Calculated properties

| Compound | Space group | Case | Theory | Harmonic wavenumber shift on replacing ¹²C with ¹³C at a neighboring site 1.36 Å from the defect O atom [cm⁻¹] |
|---|---|---|---|---|
| 4H-SiC | P6₃mc | defect pair of an O interstitial defect and Ga incorporated on the Si sublattice, 4H polytype, charge 0, Cs symmetry, local vibrational mode: the 2nd highest of 2, mostly of atoms other than the defect's O | DFT-r2SCAN | -30.1 |